an added Au atom in a-W4N (seeded in the largest open-volume sites and relaxed, site-averaged) was studied in r2SCAN (remark: not checked against measurements; a learned potential made the glass), where its solution energy with bulk gold as the reference state equals 1.30 eV.
Cl trapped at a vacancy of Al in Mo-Al compound Mo3Al (Pm-3n) (Cl neighboring 11 Mo, incl. Al vacancy formation, μ_Cl from Cl2(g), μ_Al from pure Al) was studied in RPBE on rescaled r2SCAN geometries (remark: not checked against measurements), where its heat of solution without zero-point correction equals 4.71 eV and its dissolution energy with r2SCAN zero-point correction equals 4.72 eV.
Within rev-vdW-DF2 on r2SCAN+rVV10 geometries, one CO molecule in a-SiN:H ([H] = 20 at.%, cell composition Si44N62H26) (deepest energy well in a single cell, centered 2.07 Å from the closest atom of the undisturbed matrix, with a closest contact of 2.00 Å between C and H) (remark: not checked against measurements; the glass is a bond-switching model; for the intact gas, which may also react with the glass) is found to have a solution energy (relative to the free gas, negative if bound) of 0.31 eV.
One HF molecule in OSG network (SiCOH) of composition Si30C10O55H30 with a third as many CH3 groups as silicon atoms (deepest energy well in a single cell, centered 2.62 Å from the closest atom of the undisturbed matrix, with a closest contact of 1.67 Å between H and O) was studied in PBE0-D3(BJ) on r2SCAN+rVV10 geometries (remark: not checked against measurements; the glass is a bond-switching model), where its solution energy (relative to the free gas, negative if bound) equals -0.48 eV.